Simulation summary

Compound	Space group	Case	Theory	Electronic DOS in a window of about ±0.4 eV centered on the Fermi energy [states/eV per atom]
La3GaO	P4/mmm	neutral Ga interstitial, 25-atom cell	PBEsol	0.789
Pb2Sn3HgTe6	P-1	neutral tellurium vacancy (V_Te) (next to 2 Hg, 1 Pb and 3 Sn), 36-atom cell	PBEsol	0.308
La2AgSi3	Fmmm	Ba substituting for La (next to 4 Ag and 8 Si), 1 in 8	AM05	0.453
Ca2MgPt4Al3	P-4m2	-	HSE06	0.332
TaNb7	I4/mmm	neutral N interstitial, 32-atom cell	LDA	1.236
Hf3ZrN3	R3m	carbon incorporated on the nitrogen sublattice (C_N) (site 3 of 3), 1 in 12	r2SCAN	0.422
Mg4La2PtCu	Amm2	cobalt incorporated on the copper sublattice (Co_Cu), 1 in 4	HSE06	0.455
Ti2Pt2Pd	P4/mbm	-	r2SCAN+SOC	0.625